α-sodium cobalt oxide, -0.5% equibiaxial strain in (0001) by mBJ (remark: doubtful) → hole conductivity effective mass (directional harmonic mean) 3.506 m₀
TaMo3 (P4/mmm), on the lattice of WMo3 by PBE (remark: doubtful) → density of electronic states g(E) within roughly 0.2 eV on either side of the Fermi level 0.515 states/eV per atom, avg. Fermi velocity v_F 6.789 10⁵ m/s